Computed values

r²SCAN predicts that Y2CuPd (Fm-3m) has a phonon-limited resistivity at 300 K of 19.9 μΩ cm.
r²SCAN predicts that Ba1 Ga2 Ge2 La1 (P-3m1) has a phonon-limited resistivity at 300 K of 94.4 μΩ cm.
GGA-PBEsol predicts that Ga5 Ir1 Zr3 (P-62m) has a phonon-limited resistivity at 300 K of 47.7 μΩ cm.
GGA-PBEsol predicts that TaNb2Mo (Immm) has a phonon-limited resistivity at 300 K of 12.1 μΩ cm.
r²SCAN gives Cu1 Ti5 (P4/mmm) a phonon-limited resistivity at 300 K of 71.6 μΩ cm.
GGA-PBEsol predicts that C15 CaAl<sub>2</sub> (Fd-3m) has a phonon-limited resistivity at 300 K of 10.3 μΩ cm.
GGA-PBEsol gives C1 Hf3 N2 (I4/mmm) a phonon-limited resistivity at 300 K of 11.5 μΩ cm.
GGA-PBEsol gives Ba1 Cu2 Sr1 Zn2 (P-3m1) a phonon-limited resistivity at 300 K of 18.5 μΩ cm.
GGA-PBEsol gives N1 Ti3 (P6<sub>3</sub>22) (remark: doubtful) a phonon-limited resistivity at 300 K of 72.2 μΩ cm.
r²SCAN gives Ga1 Mo1 Ni2 (P4/mmm) a phonon-limited resistivity at 300 K of 19.1 μΩ cm.
GGA-PBEsol gives Al1 Mo1 W1 (Fmm2) (using the TiWAl cell parameters) a phonon-limited resistivity at 300 K of 48.2 μΩ cm.
r²SCAN predicts that N5 Ta1 Ti2 W2 (P3m1) has a phonon-limited resistivity at 300 K of 68.5 μΩ cm.
r²SCAN gives C1 Nb1 Ti1 (I4<sub>1</sub>md) (using the TiVC cell parameters) a phonon-limited resistivity at 300 K of 39.1 μΩ cm.
r²SCAN gives Al1 Ca2 Zn1 (Cmcm) a phonon-limited resistivity at 300 K of 33.9 μΩ cm.
r²SCAN gives AlB2-type NbB2 (P6/mmm) a phonon-limited resistivity at 300 K of 9.9 μΩ cm. As measured, NbB2 (P6/mmm) has a resistivity of 32 μΩ cm (AlB2 type, 298 K).
GGA-PBEsol predicts that Mo2 Ta1 (Cmcm) has a phonon-limited resistivity at 300 K of 5.2 μΩ cm.